{"compound": "C12H30I4N2", "space_group": "C2/m", "system": "at 6 gigapascals", "method": "DFT-r2SCAN", "crystal density [g/cc]": 2.826, "mean distance to the closest neighbouring atom [Å]": 1.239, "shortest bond length from N to its first coordination sphere [Å]": 1.476, "longest N bond length in the first coordination shell [Å]": 1.492, "relative volume change [%]": -28.14}